Computed values

Calculations on a Ga atom (with a share of the trapped electrons; neighbours O at 1.86, 1.87 and 1.96 Å; nearest metal Zn at 2.47 Å; 4.33 Å from the defect) at an O vacancy holding one H (charge -1; as H on metal; the missing O was bonded to 2 In and 2 Zn; nearest metals Zn at 2.0 Å, In at 2.1 Å, In at 2.3 Å, Zn at 2.4 Å and Ga at 2.7 Å) in amorphous multicomponent oxide with In, Ga and Zn cations in a mole ratio of 2:1:2 with LAK ΔSCF on r2SCAN geometries (remark: not checked against measurements; a learned potential made the glass; it may ionize in a larger cell; metals trap two of the electrons, and in HSE06 such forms are almost never as stable as charge +1; without the cell's charged background, about 0.2 eV higher per unit of positive charge) yield a core-level Ga 2p binding-energy shift (relative to its element's mean in the defect-free film) of -0.62 eV.

With HSE06 ΔSCF on r2SCAN geometries, we obtain for a Ga atom (neighbours O at 1.80, 1.81, 1.87 and 1.94 Å; nearest metal Zn at 2.84 Å) in a-InGaZnO4 (low density, 5.24 g/cc) (quenched, defect-free, sample ID 1) (remark: not checked against measurements; a learned potential made the glass) a core-level Ga 2p binding-energy shift (relative to its element's mean in the defect-free film) of 0.23 eV.

With LAK ΔSCF on r2SCAN geometries, we obtain for a Ga atom (with a share of the trapped electrons; neighbours O at 1.88, 1.88 and 1.92 Å; nearest metal Ga at 2.48 Å; 4.72 Å from the defect) at an O vacancy holding one H (charge -1; as H on metal; the missing O was bonded to 2 Ga and 1 Zn; nearest metals Ga at 1.9 Å, Zn at 1.9 Å, Ga at 2.4 Å, Zn at 3.2 Å and Ga at 3.3 Å) in amorphous oxide of Ga and Zn in the atomic ratio 1:1 (remark: not checked against measurements; a learned potential made the glass; metals trap two of the electrons, and in HSE06 such forms are almost never as stable as charge +1; without the cell's charged background, about 0.2 eV higher per unit of positive charge) a core-level Ga 2p binding-energy shift (relative to its element's mean in the defect-free film) of -0.79 eV.

With HSE06 ΔSCF on r2SCAN geometries, we obtain for a Ga atom (neighbours O at 1.87, 1.87 and 1.92 Å; H at 1.56 Å; nearest metal Ga at 2.85 Å; 1.56 Å from the defect) at an O vacancy holding one H (charge -1; as H on metal; the missing O was bonded to 3 Ga; nearest metals Ga at 1.5 Å, Ga at 1.7 Å, Ga at 2.2 Å, Ga at 2.9 Å and Ga at 3.4 Å) in amorphous Ga2O3 (remark: not checked against measurements; a learned potential made the glass; metals trap two of the electrons, and in HSE06 such forms are almost never as stable as charge +1; includes a lasting rearrangement of the glass; without the cell's charged background, about 0.2 eV higher per unit of positive charge) a core-level Ga 2p binding-energy shift (relative to its element's mean in the defect-free film) of -0.44 eV.

With r2SCAN ΔSCF, we obtain for a Ga atom (neighbours O at 1.85, 1.86 and 1.86 Å; H at 1.53 Å; nearest metal Ga at 2.94 Å; 1.53 Å from the defect) at interstitial H (charge -1; as H on metal; nearest metals Ga at 1.5 Å, Ga at 2.1 Å, In at 2.8 Å, Ga at 2.8 Å and In at 2.9 Å) in amorphous oxide of In and Ga in the atomic ratio 1:2 (remark: not checked against measurements; a learned potential made the glass; usually not the lowest form at this charge; without the cell's charged background, about 0.2 eV higher per unit of positive charge) a core-level Ga 2p binding-energy shift (relative to its element's mean in the defect-free film) of -0.39 eV.

With r2SCAN ΔSCF, we obtain for the nearest metal to an H on metal at interstitial H (charge -1) in amorphous oxide of Ga and Zn in the atomic ratio 5:1 (remark: not checked against measurements; a learned potential made the glass; without the cell's charged background, about 0.2 eV higher per unit of positive charge; some sites include a lasting rearrangement of the glass; most sites probably have a lower form) a core-level Ga 2p binding-energy shift (relative to its element's mean in the defect-free film, mean over 7 sites where that is Ga) of -0.24 eV, a core-level Ga 2p binding-energy shift (relative to its element's mean in the defect-free film, lowest of 7 sites where that is Ga) of -0.66 eV, a core-level Ga 2p binding-energy shift (relative to its element's mean in the defect-free film, highest of 7 sites where that is Ga) of 0.18 eV, a core-level Ga 2p binding-energy shift (relative to its element's mean in the defect-free film, mean over the 3 sites where it's bonded to 3 O and 1 H) of -0.02 eV and a core-level Ga 2p binding-energy shift (relative to its element's mean in the defect-free film, mean over the 3 sites where it's bonded to 4 O and 1 H) of -0.41 eV.

With LAK ΔSCF on r2SCAN geometries, we obtain for a Ga atom (neighbours O at 1.83, 1.86, 1.86 and 1.86 Å; nearest metal Zn at 2.87 Å; 2.44 Å from the defect) at interstitial H (charge +1; as a hydroxyl; nearest metals Ga at 2.4 Å, In at 2.5 Å, Zn at 2.8 Å, Ga at 2.9 Å and In at 3.4 Å) in amorphous In-Ga-Zn oxide (In:Ga:Zn = 2:2:1) (remark: not checked against measurements; a learned potential made the glass; without the cell's charged background, about 0.2 eV higher per unit of positive charge) a core-level Ga 2p binding-energy shift (relative to its element's mean in the defect-free film) of 0.71 eV.

Calculations on a Ga atom (with a share of the trapped electrons; neighbours O at 1.84, 1.86 and 1.91 Å; nearest metal Ga at 2.59 Å; 1.44 Å from the defect) at an O vacancy (charge 0; the missing O was bonded to 2 Ga and 1 Zn; nearest metals Ga at 1.4 Å, Ga at 1.6 Å, Zn at 1.7 Å, Zn at 3.3 Å and Zn at 3.4 Å) in amorphous Ga-Zn oxide (Ga:Zn = 1:5) with LAK ΔSCF on r2SCAN geometries (remark: not checked against measurements; a learned potential made the glass) yield a core-level Ga 2p binding-energy shift (relative to its element's mean in the defect-free film) of 0.07 eV.

With LAK ΔSCF on r2SCAN geometries, we obtain for a Ga atom (neighbours O at 1.82, 1.89 and 1.93 Å; H at 1.56 Å; nearest metal Ga at 2.88 Å; 1.56 Å from the defect) at an O vacancy holding one H (charge +1; as H on metal; the missing O was bonded to 2 In and 2 Ga; nearest metals In at 2.2 Å, Ga at 2.4 Å, Ga at 2.4 Å, In at 2.8 Å and Ga at 3.4 Å) in amorphous In-Ga oxide (In:Ga = 1:1) (remark: not checked against measurements; a learned potential made the glass; without the cell's charged background, about 0.2 eV higher per unit of positive charge) a core-level Ga 2p binding-energy shift (relative to its element's mean in the defect-free film) of -0.16 eV.

With r2SCAN ΔSCF, we obtain for the metal atom (of those within 4 Å) whose 1s level changes most at interstitial H (charge +1) in amorphous multicomponent oxide with In, Ga and Zn cations in a mole ratio of 1:4:1 (remark: not checked against measurements; a learned potential made the glass; without the cell's charged background, about 0.2 eV higher per unit of positive charge; some sites include a lasting rearrangement of the glass) a core-level Ga 2p binding-energy shift (relative to its element's mean in the defect-free film, mean over 7 sites where that is Ga) of 0.22 eV, a core-level Ga 2p binding-energy shift (relative to its element's mean in the defect-free film, lowest of 7 sites where that is Ga) of -0.08 eV and a core-level Ga 2p binding-energy shift (relative to its element's mean in the defect-free film, highest of 7 sites where that is Ga) of 0.45 eV.

With HSE06 ΔSCF on r2SCAN geometries, we obtain for a Ga atom (neighbours O at 1.84, 1.85 and 1.86 Å; H at 1.61 Å; nearest metal In at 3.03 Å; 1.61 Å from the defect) at an O vacancy holding two H (charge 0; as two H on metals; the missing O was bonded to 1 In, 1 Ga and 2 Zn; nearest metals Ga at 1.9 Å, Zn at 2.1 Å, Zn at 2.1 Å, In at 2.4 Å and Zn at 3.3 Å) in amorphous multicomponent oxide with In, Ga and Zn cations in a mole ratio of 2:1:3 (remark: not checked against measurements; a learned potential made the glass) a core-level Ga 2p binding-energy shift (relative to its element's mean in the defect-free film) of 0.09 eV.

Calculations on a pair made of an interstitial fluorine atom and phosphorus substituting for nitrogen in GaN (charge +1, atom: Ga with 4 N at 1.89 to 2.42 Å and 1 F at 1.94 Å, 1.9 Å from the defect) with r2SCAN ΔSCF (remark: such values missed their lab check, which had only other elements) yield a core-level Ga 2p binding-energy shift (relative to the perfect crystal) of 1.00 eV, an initial-state part of the Ga 2p shift (relative to the perfect crystal) of 0.95 eV and a final-state (screening) part of the Ga 2p shift (relative to the perfect crystal) of 0.05 eV.

With HSE06 ΔSCF on r2SCAN geometries, we obtain for a Ga atom (neighbours O at 1.78, 1.79 and 1.82 Å; H at 1.71 Å; nearest metal In at 3.14 Å; 1.71 Å from the defect) at an O vacancy holding one H (charge +1; as H on metal; the missing O was bonded to 3 In and 1 Ga; nearest metals In at 2.0 Å, Ga at 2.0 Å, In at 2.7 Å, In at 3.3 Å and Ga at 3.6 Å) in amorphous multicomponent oxide with In, Ga and Zn cations in a mole ratio of 2:1:1 (remark: not checked against measurements; a learned potential made the glass; without the cell's charged background, about 0.2 eV higher per unit of positive charge) a core-level Ga 2p binding-energy shift (relative to its element's mean in the defect-free film) of -0.05 eV.

Calculations on a Ga atom (neighbours O at 1.79, 1.84, 1.85 and 1.90 Å; nearest metal Zn at 2.79 Å) in amorphous In-Ga-Zn oxide (In:Ga:Zn = 5:1:6) (defect-free, quenched sample 2) with LAK ΔSCF on r2SCAN geometries (remark: not checked against measurements; a learned potential made the glass) yield a core-level Ga 2p binding-energy shift (relative to its element's mean in the defect-free film) of -0.17 eV.

Calculations on a Ga atom (with a share of the trapped electrons; neighbours O at 1.81, 1.87 and 1.88 Å; nearest metal Ga at 2.71 Å; 1.64 Å from the defect) at an O vacancy (charge 0; the missing O was bonded to 2 Ga and 1 Zn; nearest metals Ga at 1.4 Å, Ga at 1.6 Å, Zn at 1.7 Å, Ga at 3.1 Å and Ga at 3.5 Å) in amorphous multicomponent oxide with In, Ga and Zn cations in a mole ratio of 1:1:4 with r2SCAN ΔSCF (remark: not checked against measurements; a learned potential made the glass) yield a core-level Ga 2p binding-energy shift (relative to its element's mean in the defect-free film) of -0.22 eV.

With r2SCAN ΔSCF, we obtain for a Ga atom (with a share of the trapped electrons; neighbours O at 1.90, 1.92 and 1.95 Å; nearest metal Ga at 2.40 Å; 1.79 Å from the defect) at an O vacancy holding one H (charge -1; as H on metal; the missing O was bonded to 3 Ga; nearest metals Ga at 1.6 Å, Ga at 1.8 Å, Ga at 2.1 Å, Ga at 3.4 Å and Ga at 3.6 Å) in amorphous multicomponent oxide with In, Ga and Zn cations in a mole ratio of 1:3:2 (remark: not checked against measurements; a learned potential made the glass; metals trap two of the electrons, and in HSE06 such forms are almost never as stable as charge +1; without the cell's charged background, about 0.2 eV higher per unit of positive charge) a core-level Ga 2p binding-energy shift (relative to its element's mean in the defect-free film) of -0.57 eV.

With HSE06 ΔSCF on r2SCAN geometries, we obtain for a Ga atom (neighbours O at 1.81, 1.84 and 1.85 Å; H at 1.74 Å; nearest metal In at 3.04 Å; 1.74 Å from the defect) at an O vacancy holding one H (charge +1; as H on metal; the missing O was bonded to 1 In and 2 Ga; nearest metals Ga at 1.9 Å, In at 2.0 Å, Ga at 2.9 Å, In at 3.1 Å and Zn at 3.3 Å) in amorphous In-Ga-Zn oxide (In:Ga:Zn = 1:2:1) (remark: not checked against measurements; a learned potential made the glass; includes a lasting rearrangement of the glass; without the cell's charged background, about 0.2 eV higher per unit of positive charge) a core-level Ga 2p binding-energy shift (relative to its element's mean in the defect-free film) of 0.18 eV.